formula  space group  theory  states at the Fermi level [per eV per atom]
nickel platinum silicide (Ni₂PtSi₄)  R3̄m  r2SCAN  0.25
TlCd3O4  Pmn21  r2SCAN  0.24
W-Rh-Zn compound W₄Rh₅Zn  P4/mmm  r2SCAN  0.45
Zr-Cu-Zn compound Zr₃CuZn₈  R3m  r2SCAN  0.36
Ca-Mg-Pd compound CaMgPd₆  P4/mmm  r2SCAN  0.84
strontium platinum germanide (SrPtGe₂)  Cmcm  r2SCAN  0.42
Cu3Te2Se  Imm2  r2SCAN  0.71
barium copper silicide (Ba₃Cu₂Si₄)  C2/m  r2SCAN  0.64
Ca-Mg-Rh compound CaMgRh₄  F4̄3m  r2SCAN  1.04
iron beryllium phosphide (Fe₂BeP)  Fm3̄m  r2SCAN  0.62
Mn-Zn compound Mn₂Zn₅  C2/c  r2SCAN  0.39
platinum telluride (Pt₂Te₃)  R3̄m  r2SCAN+rVV10  0.26